HLE16 gives the (010) surface of Ca2NiWO6 [P21/c] (11.0 Å film) a maximum atom-resolved spin moment of 1.491 μ_B.